First-principles data

[HSE06+D3(BJ)] Ti2Sn3S4Se6 (space group P1), Al substituting for Sn (next to 2 S and 4 Se), 1 in 6: theoretical largest Eg near the Fermi energy = 0.794 eV, theoretical highest occupied to lowest unoccupied eigenvalue gap = 0.000 eV
[HISS] BaNi3 (space group R-3m, rhombohedral), (11-20) slab, 10.2 Å film (remark: doubtful: it includes the strain energy of another functional's geometry): γ_surf = 1.02 J/m2
[DFT-HSE06] BaCaRuAlO6 (space group F-43m, cubic) (remark: not the ground state): volume per atom = 11.5 Å³/atom
[DFT-r2SCAN] MoTlOI4 (space group C2), sheet, 1 layer (remark: not the ground state; doubtful: it includes the strain energy of another functional's geometry): heat of formation = -0.90 eV atom⁻¹
[optB88-vdW] Th2PAsO (space group P2/m, monoclinic): theoretical band-gap energy = 0.00 eV
[DFT-r2SCAN] α-Ta2C: a-axis length = 3.110 angstrom, c = 4.944 angstrom; vs lab value: a = 3.104, c = 4.941 Å (Mo2C type, pseudohexagonal)
[v2-sregTM] Fe15GaGe4 (space group P4/mmm, tetragonal), Si substituting for Ge (Si_Ge) (site 2 of 2), 25% Si: DOS within ~0.4 eV of EF = 0.647 states/eV per atom, spin polarisation of the electronic states near the Fermi level = -30.10 %, net magnetic moment of the simulation cell (spin only) = 33.69 Bohr magnetons, max. atomic spin moment ms = 2.376 Bohr magnetons
[DFT-PBEsol] In3Al2N2P3 (space group R3m, rhombohedral): heat of formation = -0.24 eV atom⁻¹
[PBEsol+DMFT] MnCoPtZn (space group F-43m, cubic): maximum dynamically screened moment of a d shell in the paramagnetic state = 3.659 Bohr magnetons, highest instantaneous on-site magnetic moment of the d electrons = 3.796 Bohr magnetons
[rVV10] V2SnPt2Se10 (space group Cm, monoclinic), two-dimensional structure, 2 layers: work function = 5.53 eV
[PET-OMat-S (machine-learned potential)] In4Ga2P3Sb3 (space group P1, triclinic), neutral In-site vacancy (V_In) (site 4 of 4), 36-atom cell, from the pure elements: ΔEf = 1.23 eV
[SOGGA] WMo3P6As2 (space group Cm, monoclinic), Te substituting for P (Te_P) (site 2 of 6), 1 in 18: DOS within ~0.4 eV of EF = 0.212 states/eV per atom
[DFT-r2SCAN] Cd4SnSe5 (space group C2/m, monoclinic), Al substituting for Cd (Al_Cd) (site 1 of 2), 1 in 12: DOS within ~0.4 eV of EF = 0.080 states/eV per atom
[DFT-r2SCAN] shandite-type Pd3Tl2S2: DOS within ~0.4 eV of EF = 0.510 states/eV per atom
[DFT-PBEsol] HgZn6Te7 (space group P1, triclinic), As substituting for Te (As_Te) (site 1 of 7), 1 in 14: substitution energy E_sub = 0.87 eV
[HSE03] Ta3NbC2N2 (space group P-6m2, hexagonal), (11-20) slab, 7.4 Å film: work function = 4.35 eV
[LAK] TlHgInBr3Cl3 (space group P1): direction-averaged hole mass mh (harmonic mean) = 1.106 m_e
[DFT-r2SCAN] RhCu5 (space group P4/mmm), (110) surface, 11.0 Å film: theoretical band-gap energy = 0.00 eV
[DFT-PBEsol] GaAl2P2Sb (space group Cm, monoclinic), (010) slab, 10.0 Å film: E_vac − E_VBM = 5.30 eV
[MS0] HfPdAu2 (space group Pmmn, orthorhombic), (001) slab, 15.0 Å film (remark: doubtful: it includes the strain energy of another functional's geometry): γ_surf = 1.51 J/m2
[r2SCAN+rVV10] Fe2CoGe (space group F-43m), (110) surface, 4.0 Å film (remark: doubtful): DOS within ~0.2 eV of EF = 0.733 states/eV per atom, spin polarisation of the electronic states near the Fermi level = -27.14 %
[r2SCAN+rVV10] InAl4PAs4 (space group R3m, rhombohedral), Se substituting for As (Se_As) (site 3 of 4), 1 in 16: substitution energy E_sub = 0.53 eV
[DFT-PBEsol] Hf3NbC2Si2 (space group P3m1): DOS within ~0.2 eV of EF = 0.448 states/eV per atom, Hill shear modulus = 100.6 GPa, Hill-averaged Young's modulus = 255.4 GPa, c11 = 273.8 GPa, c12 = 132.0 GPa, c13 = 134.5 GPa
[MS-B86bl] YZn2Ga2 (space group I4/mmm, tetragonal) (remark: doubtful: differences from other cells or methods may come from unequal k-meshes, smearings or other settings): DOS within ~0.4 eV of EF = 0.250 states/eV per atom
[DFT-PBEsol] TiAuZn2 (space group Fm-3m, cubic): DOS within ~0.4 eV of EF = 0.794 states/eV per atom
[DFT-HSE06] Ti4Ta3NbC8 (space group C2/m, monoclinic), P substituting for C (P_C) (site 2 of 4), 6.25% P: DOS within ~0.4 eV of EF = 0.256 states/eV per atom
[DFT-r2SCAN] TaW3 (space group P4/mmm), Zr substituting for Ta, 1 in 8: DOS within ~0.4 eV of EF = 0.407 states/eV per atom
[DFT-r2SCAN] Ti2Al3Pt3 (space group Pmmn, orthorhombic): bulk modulus B0 = 167 GPa
[DFT-r2SCAN] Y2CoZn (space group Fm-3m, cubic), (110) slab, 7.2 Å film: DOS within ~0.2 eV of EF = 0.839 states/eV per atom
[DFT-HSE06] Ti5Zn4Al (space group P4/mmm), (110) surface, 7.9 Å film (remark: doubtful: it includes the strain energy of another functional's geometry): γ_surf = 1.76 J/m2
[DFT-PBEsol] YSc2S3 (space group P-3m1, trigonal), (10-10) slab, 6.4 Å film: γ_surf = 1.38 J/m2
[MS2] ZrTiTaGe2 (space group Cmmm, orthorhombic) (remark: doubtful: it includes the strain energy of another functional's geometry): ΔE_mix vs. P4/mbm Ti2TaGe2 and P4/mbm Zr2TaGe2 = 20.95 meV/atom